Computed values

r2SCAN gives Ag3ZnGa12 [P4/mmm] a plasma frequency of 9.16 eV, a rms Fermi velocity of 12.4 ×10⁵ m/s, a resistivity times mean free path of 7.61 ×10⁻¹⁶ Ω m², a lowest plasma frequency of 8.70 eV, a highest plasma frequency of 9.38 eV and a resistivity times mean free path along best axis of 7.23 ×10⁻¹⁶ Ω m².
r2SCAN predicts that ScMg2Ag [I4/mmm] has a plasma frequency of 4.04 eV, a rms Fermi velocity of 4.89 ×10⁵ m/s, a resistivity times mean free path of 16.0 ×10⁻¹⁶ Ω m², a lowest plasma frequency of 3.41 eV, a highest plasma frequency of 4.32 eV and a resistivity times mean free path along best axis of 13.7 ×10⁻¹⁶ Ω m².
r2SCAN gives Hf4NbC5 [I4/m] a plasma frequency of 4.67 eV, a rms Fermi velocity of 7.48 ×10⁵ m/s, a resistivity times mean free path of 17.0 ×10⁻¹⁶ Ω m², a lowest plasma frequency of 4.66 eV, a highest plasma frequency of 4.68 eV and a resistivity times mean free path along best axis of 16.7 ×10⁻¹⁶ Ω m².
r2SCAN predicts that ScHfCoRh [F-43m] has a plasma frequency of 4.28 eV, a rms Fermi velocity of 5.69 ×10⁵ m/s, a resistivity times mean free path of 16.1 ×10⁻¹⁶ Ω m² and a spin polarisation of current of 92 %.
r2SCAN gives KPt5Ge2 [Immm] a plasma frequency of 4.36 eV, a rms Fermi velocity of 5.72 ×10⁵ m/s, a resistivity times mean free path of 16.9 ×10⁻¹⁶ Ω m², a lowest plasma frequency of 3.45 eV, a highest plasma frequency of 5.36 eV and a resistivity times mean free path along best axis of 11.8 ×10⁻¹⁶ Ω m².
r2SCAN predicts that Sc3ZrFe [Pnma] has a plasma frequency of 1.51 eV, a rms Fermi velocity of 1.60 ×10⁵ m/s, a resistivity times mean free path of 37.8 ×10⁻¹⁶ Ω m², a lowest plasma frequency of 1.10 eV, a highest plasma frequency of 2.01 eV and a resistivity times mean free path along best axis of 21.9 ×10⁻¹⁶ Ω m².
r2SCAN gives BaPd3Au2 [P6/mmm] a plasma frequency of 3.68 eV, a rms Fermi velocity of 4.79 ×10⁵ m/s, a resistivity times mean free path of 21.2 ×10⁻¹⁶ Ω m², a lowest plasma frequency of 2.90 eV, a highest plasma frequency of 4.88 eV and a resistivity times mean free path along best axis of 14.3 ×10⁻¹⁶ Ω m².
r2SCAN+U gives MnRh2IrO8 [Cmmm] a plasma frequency of 1.95 eV, a rms Fermi velocity of 2.13 ×10⁵ m/s, a resistivity times mean free path of 29.3 ×10⁻¹⁶ Ω m², a lowest plasma frequency of 1.82 eV, a highest plasma frequency of 2.16 eV and a resistivity times mean free path along best axis of 24.6 ×10⁻¹⁶ Ω m².
r2SCAN+rVV10 predicts that Sr8AsN4 [C2/m] has a plasma frequency of 1.30 eV, a rms Fermi velocity of 3.77 ×10⁵ m/s, a resistivity times mean free path of 113 ×10⁻¹⁶ Ω m², a lowest plasma frequency of 0.69 eV, a highest plasma frequency of 1.75 eV and a resistivity times mean free path along best axis of 60.5 ×10⁻¹⁶ Ω m².
r2SCAN predicts that MnTi3S6 [R-3] has a plasma frequency of 2.29 eV, a rms Fermi velocity of 2.86 ×10⁵ m/s, a resistivity times mean free path of 28.3 ×10⁻¹⁶ Ω m², a lowest plasma frequency of 1.22 eV, a highest plasma frequency of 2.68 eV and a resistivity times mean free path along best axis of 21.4 ×10⁻¹⁶ Ω m².
r2SCAN predicts that LaMgPtAu [R3m] has a plasma frequency of 4.49 eV, a rms Fermi velocity of 6.42 ×10⁵ m/s, a resistivity times mean free path of 17.1 ×10⁻¹⁶ Ω m², a lowest plasma frequency of 3.44 eV, a highest plasma frequency of 4.94 eV and a resistivity times mean free path along best axis of 14.4 ×10⁻¹⁶ Ω m².
r2SCAN gives Zr4AlSi [P4/mcc] a plasma frequency of 3.36 eV, a rms Fermi velocity of 3.44 ×10⁵ m/s, a resistivity times mean free path of 16.0 ×10⁻¹⁶ Ω m², a lowest plasma frequency of 3.09 eV, a highest plasma frequency of 3.84 eV and a resistivity times mean free path along best axis of 13.1 ×10⁻¹⁶ Ω m².
r2SCAN gives LaCu4Ge2 [Cmmm] a plasma frequency of 5.62 eV, a rms Fermi velocity of 8.31 ×10⁵ m/s, a resistivity times mean free path of 13.3 ×10⁻¹⁶ Ω m², a lowest plasma frequency of 5.17 eV, a highest plasma frequency of 6.25 eV and a resistivity times mean free path along best axis of 11.9 ×10⁻¹⁶ Ω m².
r2SCAN predicts that Co2NbIn [Fm-3m] has a plasma frequency of 2.96 eV, a rms Fermi velocity of 4.86 ×10⁵ m/s, a resistivity times mean free path of 27.9 ×10⁻¹⁶ Ω m² and a spin polarisation of current of 100 %.
r2SCAN gives Ca5Rh2 [C2/m] a plasma frequency of 3.35 eV, a rms Fermi velocity of 4.50 ×10⁵ m/s, a resistivity times mean free path of 21.1 ×10⁻¹⁶ Ω m², a lowest plasma frequency of 2.66 eV, a highest plasma frequency of 4.04 eV and a resistivity times mean free path along best axis of 15.5 ×10⁻¹⁶ Ω m².
r2SCAN gives Tl3Mn2CrSe6 [C2/m] a plasma frequency of 2.29 eV, a rms Fermi velocity of 3.53 ×10⁵ m/s, a resistivity times mean free path of 36.7 ×10⁻¹⁶ Ω m², a lowest plasma frequency of 1.81 eV, a highest plasma frequency of 2.85 eV and a resistivity times mean free path along best axis of 25.3 ×10⁻¹⁶ Ω m².
r2SCAN predicts that TaNb12Rh3 [Pmmm] has a plasma frequency of 3.16 eV, a rms Fermi velocity of 2.77 ×10⁵ m/s, a resistivity times mean free path of 15.1 ×10⁻¹⁶ Ω m², a lowest plasma frequency of 2.47 eV, a highest plasma frequency of 3.49 eV and a resistivity times mean free path along best axis of 12.7 ×10⁻¹⁶ Ω m².
r2SCAN predicts that Zr5Re24 [I-43m] has a plasma frequency of 1.77 eV, a rms Fermi velocity of 1.55 ×10⁵ m/s and a resistivity times mean free path of 26.2 ×10⁻¹⁶ Ω m².
r2SCAN gives Sc2Mn3Si [C2] a plasma frequency of 1.42 eV, a rms Fermi velocity of 1.27 ×10⁵ m/s, a resistivity times mean free path of 36.1 ×10⁻¹⁶ Ω m², a lowest plasma frequency of 0.91 eV, a highest plasma frequency of 1.84 eV and a resistivity times mean free path along best axis of 24.1 ×10⁻¹⁶ Ω m².
r2SCAN predicts that YZrPd6 [P4/mmm] has a plasma frequency of 4.10 eV, a rms Fermi velocity of 7.60 ×10⁵ m/s, a resistivity times mean free path of 23.6 ×10⁻¹⁶ Ω m², a lowest plasma frequency of 4.09 eV, a highest plasma frequency of 4.14 eV and a resistivity times mean free path along best axis of 22.9 ×10⁻¹⁶ Ω m².
r2SCAN predicts that Sc6Ni5Ag [Cmmm] has a plasma frequency of 5.60 eV, a rms Fermi velocity of 5.41 ×10⁵ m/s, a resistivity times mean free path of 8.74 ×10⁻¹⁶ Ω m², a lowest plasma frequency of 5.54 eV, a highest plasma frequency of 5.67 eV and a resistivity times mean free path along best axis of 8.56 ×10⁻¹⁶ Ω m².
r2SCAN predicts that CoPt [Cmcm] has a plasma frequency of 5.98 eV, a rms Fermi velocity of 5.57 ×10⁵ m/s, a resistivity times mean free path of 9.63 ×10⁻¹⁶ Ω m², a lowest plasma frequency of 5.04 eV, a highest plasma frequency of 6.87 eV and a resistivity times mean free path along best axis of 7.36 ×10⁻¹⁶ Ω m².
r2SCAN gives Au6Zn5 [Immm] a plasma frequency of 7.71 eV, a rms Fermi velocity of 12.1 ×10⁵ m/s, a resistivity times mean free path of 10.4 ×10⁻¹⁶ Ω m², a lowest plasma frequency of 7.15 eV, a highest plasma frequency of 8.16 eV and a resistivity times mean free path along best axis of 9.30 ×10⁻¹⁶ Ω m².
r2SCAN gives YNiPtGa [P6_3mc] a plasma frequency of 4.75 eV, a rms Fermi velocity of 5.05 ×10⁵ m/s, a resistivity times mean free path of 12.2 ×10⁻¹⁶ Ω m², a lowest plasma frequency of 4.13 eV, a highest plasma frequency of 5.04 eV and a resistivity times mean free path along best axis of 11.2 ×10⁻¹⁶ Ω m².
r2SCAN gives CaLa6Zn5 [Cmmm] a plasma frequency of 2.26 eV, a rms Fermi velocity of 2.61 ×10⁵ m/s, a resistivity times mean free path of 27.3 ×10⁻¹⁶ Ω m², a lowest plasma frequency of 2.09 eV, a highest plasma frequency of 2.42 eV and a resistivity times mean free path along best axis of 24.9 ×10⁻¹⁶ Ω m².
r2SCAN gives Sc12Ni6Pd [Im-3] a plasma frequency of 1.42 eV, a rms Fermi velocity of 1.33 ×10⁵ m/s, a resistivity times mean free path of 36.4 ×10⁻¹⁶ Ω m² and a spin polarisation of current of -28 %.
r2SCAN gives NbPt2Cu [I4/mmm] a plasma frequency of 3.12 eV, a rms Fermi velocity of 3.71 ×10⁵ m/s, a resistivity times mean free path of 21.1 ×10⁻¹⁶ Ω m², a lowest plasma frequency of 3.01 eV, a highest plasma frequency of 3.34 eV and a resistivity times mean free path along best axis of 17.4 ×10⁻¹⁶ Ω m².
r2SCAN+rVV10 gives K3Pu2ZrSe6 [C2/m] a plasma frequency of 0.60 eV, a rms Fermi velocity of 1.00 ×10⁵ m/s, a resistivity times mean free path of 160 ×10⁻¹⁶ Ω m², a lowest plasma frequency of 0.33 eV, a highest plasma frequency of 0.74 eV and a resistivity times mean free path along best axis of 96.9 ×10⁻¹⁶ Ω m².
r2SCAN predicts that Mg5PdCu4 [P4/mmm] has a plasma frequency of 7.64 eV, a rms Fermi velocity of 10.7 ×10⁵ m/s, a resistivity times mean free path of 9.31 ×10⁻¹⁶ Ω m², a lowest plasma frequency of 7.29 eV, a highest plasma frequency of 7.81 eV and a resistivity times mean free path along best axis of 8.66 ×10⁻¹⁶ Ω m².
r2SCAN gives LaRh2PdGa4 [R-3m] a plasma frequency of 4.57 eV, a rms Fermi velocity of 5.68 ×10⁵ m/s, a resistivity times mean free path of 14.8 ×10⁻¹⁶ Ω m², a lowest plasma frequency of 2.74 eV, a highest plasma frequency of 5.25 eV and a resistivity times mean free path along best axis of 11.9 ×10⁻¹⁶ Ω m².
r2SCAN predicts that PrNi4B [P6/mmm] has a plasma frequency of 3.49 eV, a rms Fermi velocity of 4.06 ×10⁵ m/s, a resistivity times mean free path of 17.3 ×10⁻¹⁶ Ω m², a lowest plasma frequency of 2.58 eV, a highest plasma frequency of 4.81 eV and a resistivity times mean free path along best axis of 9.48 ×10⁻¹⁶ Ω m².
r2SCAN predicts that YMg2Zn4 [Immm] has a plasma frequency of 5.21 eV, a rms Fermi velocity of 6.69 ×10⁵ m/s, a resistivity times mean free path of 13.4 ×10⁻¹⁶ Ω m², a lowest plasma frequency of 3.37 eV, a highest plasma frequency of 6.26 eV and a resistivity times mean free path along best axis of 10.2 ×10⁻¹⁶ Ω m².